{"formula": "AlAuCd2S4", "sg": "No. 121", "xc": "DD-RSH-CAM with spin-orbit coupling", "calculated band gap [eV]": 2.3}
{"formula": "AuHg7Ag16Ge8O32", "sg": "No. 1", "xc": "HSE06", "calculated band gap [eV]": 1.0}
{"formula": "ScSbS3", "sg": "No. 62", "xc": "HSE06", "calculated band gap [eV]": 2.1}
{"formula": "RuGa11Se30", "sg": "No. 1", "xc": "HSE06", "calculated band gap [eV]": 1.4}
{"formula": "ordered AgAlTe0.125S1.875", "sg": "No. 5", "xc": "G0W0 with spin-orbit coupling", "calculated band gap [eV]": 3.0}
{"formula": "ordered ZnTe0.5S0.5", "sg": "No. 8", "observed": "ZnTe0.5S0.5 (alloy): band gap 2.36 eV", "xc": "an optimally tuned hybrid with spin-orbit coupling", "calculated band gap [eV]": 2.5}
{"formula": "ordered MgSnSb0.0625P1.9375", "sg": "No. 5", "xc": "r²SCANh", "calculated band gap [eV]": 2.1}
{"formula": "Au3BaSi", "sg": "No. 107", "xc": "r²SCAN", "calculated band gap [eV]": 0.0}
{"formula": "AuN5O14", "sg": "No. 14", "case": "start: r²SCAN", "xc": "GW (G0W0@r²SCAN)", "calculated band gap [eV]": 5.3}
{"formula": "Ga2TeS2", "sg": "I41md", "xc": "HSE06", "calculated band gap [eV]": 3.1}
{"formula": "Sc2CaTe4", "sg": "No. 12", "xc": "HSE06", "calculated band gap [eV]": 1.3}
{"formula": "ordered Sc0.25In0.75N", "sg": "No. 8", "xc": "HSE06", "calculated band gap [eV]": 1.7}
{"formula": "Ba9Ge4O", "sg": "No. 87", "xc": "HSE06", "calculated band gap [eV]": 0.4}
{"formula": "PrB2O4Cl", "sg": "No. 2", "xc": "HSE06", "remark": "4f levels left out", "calculated band gap [eV]": 6.6}
{"formula": "Ba8Bi5Te", "sg": "I-4", "xc": "r²SCAN+rVV10", "calculated band gap [eV]": 0.0}
{"formula": "Ag2Zn2TeO6", "sg": "C2/m", "xc": "G0W0 with spin-orbit coupling", "calculated band gap [eV]": 2.5}
{"formula": "MoHf4C3N2", "sg": "No. 166", "xc": "HSE06", "calculated band gap [eV]": 0.0}
{"formula": "Mg4ZnO5", "sg": "I4/m", "xc": "HSE06", "calculated band gap [eV]": 5.3}
{"formula": "MgBa2O3", "sg": "No. 15", "xc": "DD-RSH-CAM with spin-orbit coupling", "calculated band gap [eV]": 6.5}
{"formula": "6H-perovskite MgBa3Sb2O9", "xc": "r²SCAN", "calculated band gap [eV]": 3.8}
{"formula": "Bi3AsTe6", "sg": "No. 160", "xc": "HSE06", "calculated band gap [eV]": 0.8}
{"formula": "AgNa4Cl5", "sg": "No. 87", "xc": "r²SCAN+rVV10", "calculated band gap [eV]": 3.4}
{"formula": "HfTeO5", "sg": "No. 14", "xc": "G0W0 with spin-orbit coupling", "calculated band gap [eV]": 4.7}
{"formula": "NbLi5O5", "sg": "No. 12", "xc": "HSE06", "calculated band gap [eV]": 4.6}